DFT results

- cubic diamond (C), substitutional Li (Li_C), charge +1, 2 unpaired electrons, Li relaxed off the site: r²SCAN (remark: rough, as an atom is too loosely held to be harmonic) Li–C stretching force constant for the 3 nearest C atoms among the neighbors of Li and of its initial site 13.9 eV/Å², longitudinal spring constant between lithium and its 4th nearest carbon atom among the neighbors of its relaxed and initial positions 2.2 eV/Å²